{"formula": "α-cristobalite SiO2(101) with 4.9 single silanols per nm²", "case": "reaction O-Y(MeCp)2* + O3 → O-Y(MeCp)(MeCpO3)* (oxidant's insertion; following O-H* + Y(MeCp)3 → O-Y(MeCp)2* + MeCpH; the grafted Y is bonded to one O and one OH of the surface), 1.63 nm² cell", "xc": "r²SCAN+rVV10", "remark": "an electron probably moves on adsorption; its electronic state is in doubt; the surface has already gained unpaired spins", "ZPE shift of the forward reaction barrier, from the adsorbed state [eV]": 0.04, "ZPE correction to the adsorption energy of the unreacted adsorbed state [eV]": 0.02}
{"formula": "non-crystalline W₅₄Si₃₆C₁₀", "case": "melt-quenched, atoms at rest", "xc": "PBEsol + Kubo-Greenwood", "remark": "the same calculation in r2SCAN missed its lab check on glasses; a learned potential made the glass", "ρ_res [uOhm cm]": 196}
{"formula": "Σ3 (111)[11̄0] symmetric tilt grain-boundary diffusion of the substitutional P–vacancy pair, vacancy on Ru sites, in CsCl-type RuAl", "xc": "RPBE", "remark": "not checked against measurements; the defect's lowest form includes an antisite, and might come apart; a path might leave an antisite behind", "migration barrier along [11̄0] [eV]": 2.06, "migration barrier along [112̄] [eV]": 2.06}
{"formula": "cubic indium sesquioxide", "case": "interstitial N (Nᵢ), net spin 2 μB at charge +1 and 1 μB at charge 0", "xc": "DD-r²SCAN + one-dimensional multiphonon theory with HSE06 coupling", "remark": "other routes probably dominate; such values missed their lab check badly, and real capture can be far faster", "direct multiphonon electron capture cross-section at 300 K, charge state +1 [cm²]": 1.7e-17}
{"formula": "bare Ru(0001) surface", "case": "band of the rock of CH3 bonded to C (mixed with the twist of CH2 bonded to C and Zn; the highest in wavenumber of 4 such; one mode per cell) at the reacting site before the step ZnEt* → Zn* + Et* (earlier: ZnEt2 dissociates at its bond to Et), 1.0 nm² cell", "xc": "DFT-PBEsol", "remark": "not checked against measurements", "infrared intensity per cell for polarization perpendicular to the surface [km/mol]": 0.0}
{"formula": "Ga-Zn-O in the amorphous phase (Ga:Zn at. ratio 1:2)", "case": "O atom (bonded to 1 Ga and 3 Zn; 3.32 Å from the defect) at interstitial H (charge -1; as a hydroxyl; nearest metals Zn at 2.5 Å, Ga at 2.5 Å, Zn at 2.6 Å, Zn at 2.7 Å and Zn at 3.0 Å)", "xc": "LAK on r²SCAN geometries", "remark": "such values missed their lab check; a learned potential made the glass; metals trap two of the electrons, and in HSE06 such forms are almost never as stable as charge +1; includes a lasting rearrangement of the glass", "¹⁷O QCC (C_Q) [MHz]": -2.79}
{"formula": "amorphous In-Ga-Zn oxide (In:Ga:Zn = 3:1:1)", "case": "In atom (with a share of the trapped electrons; neighbours O at 2.17, 2.18 and 2.19 Å; nearest metal Zn at 3.01 Å; 1.89 Å from the defect) at an O vacancy with one H 2.7 Å away (charge -1; as H on metal; the missing O was bonded to 4 In; the metals nearest to the vacant site are In at 1.9 Å, In at 2.3 Å, In at 2.6 Å, In at 2.7 Å and In at 2.8 Å)", "xc": "DFT-r2SCAN", "remark": "a learned potential made the glass; it may ionize in a larger cell; metals trap two of the electrons, and in HSE06 such forms are almost never as stable as charge +1", "increase in s-electron count within the atomic sphere relative to the same atom without the defect": 0.18}
{"formula": "La- and P-codoped o-Hf₀.₅Zr₀.₅O₂ (Pca2₁), La at 3.12% and P at 3.12% of the cation sublattice", "case": "stress-free, one quasi-random Hf15Zr15LaPO64 cell", "xc": "DFT-r2SCAN", "remark": "not checked against measurements", "direction-averaged optical permittivity": 4.79}
{"formula": "4H-SiC", "sg": "P63mc", "case": "P on Si's site next to Ti on Si's site, in its lowest form at each charge", "xc": "DFT-r2SCAN", "remark": "not checked against measurements", "relaxation volume in charge state 0 [Å³]": 4.4, "slope of the defect formation energy versus biaxial strain in the (001) plane (tensile positive) for charge state 0 [meV/%]": -175, "dE_f/dε for uniaxial stress ∥ [100] (ε > 0 in tension, q = 0, min. over orientations) [meV/%]": -106, "maximum ∂E_form/∂ε over orientations, uniaxial tension along [100] with lateral relaxation, charge state 0 [meV/%]": -52}
{"formula": "ferroelectric orthorhombic hafnium dioxide", "case": "La substituting for Hf (LaHf), charge 0, spin 1/2, about C1 symmetry, nucleus: La with 8 O at 2.29 to 2.97 Å, part of the defect, 2.32 Å from the atom with the most spin", "xc": "r²SCAN on HSE06 geometries", "remark": "a lower, rearranged state exists; the electron may be partly the host's own; the isotropic part lacks core polarization", "¹³⁹La Fermi contact hyperfine coupling [MHz]": 129, "lanthanum-139 axial hyperfine parameter b (with A∥ = a + 2b) [MHz]": 53.6}
{"formula": "manganese on Al sites in the RuAl(110) / Si-terminated 3C-SiC(111) coincidence interface", "case": "substituting for Al 3.1 Å from the interface plane, one solute atom per 1.64 nm², matched at 13:20 surface cells, rotated by 16.1°, SiC strained by 0.8% and -1.3%", "xc": "DFT-r2SCAN", "remark": "not checked against measurements; an idealized interface, with no sites tried inside the SiC", "segregation energy from substitutional solution in the RuAl bulk (negative when the solute is bound) [eV]": 0.00}
{"formula": "zirconium disilicide", "sg": "Cmcm, No. 63", "case": "Ti diffusion via vacancies, on Zr's site, paired with a vacancy of Zr, axes c < a < b", "xc": "DFT-r2SCAN", "remark": "not checked against measurements; activation energies built on it missed their lab check", "migration energy in the (010) plane [eV]": 4.96, "upper bound on the 3D migration barrier [eV]": 5.74, "peak energy of the highest impurity–vacancy exchange step, measured from the most strongly bound impurity–vacancy pair [eV]": 4.96}
{"formula": "rs-GaN with 4.17 cation% Ca and 4.17 cation% Ge", "case": "stress-free, one quasi-random Ga44Ca2Ge2N48 cell", "xc": "HSE06 on r²SCAN+rVV10 geometries", "remark": "the same calculation in r2SCAN+rVV10 missed its lab check", "E − Ewz [meV per formula unit]": 879.5}
{"formula": "hydrogen-passivated Si₀.₅Ge₀.₅(100)-2×1 surface with a single H bonded to every dimer atom", "case": "etch step H2O2(g) → H2O (near the surface, with no covalent bond to it) + O (on the site's neighbour Ge and a further Ge), with the surface's Ge-Ge parted (the first reaction of H2O2 near the Si-Ge back bond of (*Ge)(*GeH)(*Si)SiH), near the site: one Ge that starts bonded to Si at 2.40, Ge at 2.43, Ge at 2.45 and Ge at 2.45 Å, 1.22 nm² cell", "xc": "rev-vdW-DF2//r²SCAN+rVV10", "remark": "not checked against measurements; one random arrangement of the alloy", "pre-reaction adsorption energy (negative = favorable) [eV]": -0.30}
{"formula": "Re adatom on Pt(111)", "xc": "r²SCAN+rVV10", "remark": "this method missed its lab check on barriers; the program warned about an electronic state", "Ea (exchange mechanism, adatom with surface atom) [eV]": 0.841}
{"formula": "Pd_4/β-Si₃N₄(101̄0), NH₂ density 4.5 nm⁻², NH density 4.5 nm⁻²", "case": "lowest form found, unreacted with the surface", "xc": "HSE06+D3(BJ)//r²SCAN+rVV10", "remark": "the same calculation in r2SCAN+rVV10 missed its lab check", "average energy per atom needed to remove all atoms of the cluster from the surface to vacuum as free atoms [eV]": 2.16, "energy to split into supported clusters of 2 and 2 atoms [eV]": 1.73}
{"formula": "a-In–Ga–Zn–O with cation ratio In:Ga:Zn = 2:1:3", "case": "In atom (neighbours O at 2.12, 2.17, 2.18 and 2.29 Å; H at 1.82 Å; nearest metal Zn at 2.99 Å; 1.82 Å from the defect) at an O vacancy holding two H (charge 0; as two H on metals; the missing O was bonded to 3 In and 1 Zn; nearest metals In at 2.0 Å, Zn at 2.3 Å, In at 2.5 Å, In at 2.5 Å and Zn at 2.6 Å)", "xc": "LAK ΔSCF on r²SCAN geometries", "remark": "not checked against measurements; a learned potential made the glass", "In 3d core-level shift (CLS) from the mean In binding energy in the pristine film [eV]": 0.01}
{"formula": "a-In–Ga–Zn–O with cation ratio In:Ga:Zn = 10:1:1", "case": "O atom (bonded to 3 In; 3.27 Å from the defect) at an O vacancy (charge +2; the missing O was bonded to 2 In and 2 Zn; nearest metals Zn at 2.2 Å, In at 2.3 Å, In at 2.5 Å, Zn at 2.5 Å and In at 3.4 Å)", "xc": "HSE06 on r²SCAN geometries", "remark": "such values missed their lab check; a learned potential made the glass", "¹⁷O QCC (C_Q) [MHz]": 5.07}
{"formula": "m-zirconium oxide", "case": "Si–vacancy defect pair (SiZr–VZr), charge -4, C1 symmetry, local vibrational mode: the 2nd highest of 3, mainly a stretch of O-Si", "xc": "PBEsol at r²SCAN's lattice", "remark": "its lab check passed, but had no case like this", "mode frequency (harmonic) [cm^-1]": 996}
{"formula": "a-In–Ga–Zn–O with cation ratio In:Ga:Zn = 1:1:2", "case": "O atom (bonded to 2 Ga and 1 Zn; 3.19 Å from the defect) at an O vacancy (charge +2; the missing O was bonded to 4 Zn; nearest metals Zn at 2.2 Å, Zn at 2.5 Å, Zn at 2.6 Å, Ga at 3.3 Å and Ga at 3.6 Å)", "xc": "LAK on r²SCAN geometries", "remark": "such values missed their lab check; a learned potential made the glass", "¹⁷O QCC (C_Q) [MHz]": 5.88}
{"formula": "clean (101̄0) surface of AlN", "case": "surface Al atom (bonded to 3 N, and to Cl of the adsorbate; 0.1 Å above the adsorbate-free surface's top heavy atom; one of 5 alike) beside reacted TaCl5 (split into Cl4Ta (on Al and N) and Cl (on Al)), coverage 1.08 per nm²", "xc": "r²SCAN ΔSCF on r²SCAN+rVV10 geometries", "remark": "its lab check passed, but had no case like this; other products may be lower", "Al 2p3/2 CLS relative to the substrate component [eV]": 1.10, "ΔBE_initial(Al 2p3/2) vs. substrate peak [eV]": 1.00, "Al 2p3/2 core-level shift from the substrate line (final-state part only) [eV]": 0.10}
{"formula": "amorphous In-Ga-Zn oxide (In:Ga:Zn = 3:2:1)", "case": "O atom (bonded to 2 Ga and 1 Zn; 3.29 Å from the defect) at an O vacancy holding one H (charge +1; as H on metal; the missing O was bonded to 2 In, 1 Ga and 1 Zn; nearest metals Ga at 1.8 Å, Zn at 2.1 Å, In at 2.2 Å, In at 2.5 Å and In at 3.4 Å)", "xc": "DFT-r2SCAN", "remark": "not checked against measurements; a learned potential made the glass; without the cell's charged background, about 0.2 eV higher per unit of positive charge; with the core hole its sign may differ", "initial-state ΔBE(O 1s) vs. the O mean in the defect-free film [eV]": 0.03, "change in the atom's initial-state O 1s binding energy on introducing the defect [eV]": 0.05}
{"formula": "hydroxylated anatase TiO2(001), with 4.7 terminal OH per nm²", "case": "O atom (in C3H9O3Ti; bonded to C and Ti, and to Ti of the surface) of the adsorbed product of the step O-H* + Ti(OMe)4 → O-Ti(OMe)3* + MeOH, coverage 0.78 per nm²", "xc": "PBEsol ΔSCF on r²SCAN+rVV10 geometries", "remark": "its lab check passed, but had no case like this; the real surface's full reconstruction is left out; the product may have lower forms", "O 1s binding energy (referenced to the vacuum level of the adsorbate-free surface, calibrated to one measured line) [eV]": 537.25, "O 1s CLS relative to the substrate component [eV]": 1.57}
{"formula": "an O vacancy near the interface of HfO2/SiO2 on Si(001)", "case": "0.4 Å into the amorphous SiO2 from interface 3, the second interface of SiO2 with HfO2, at a site bonded to 2 Hf + 1 Si", "xc": "DFT-HSE06", "remark": "one site in one model; not converged with the cell's size; this method missed its lab check", "effective correlation energy U for defect charge q = +1 [eV]": -2.41}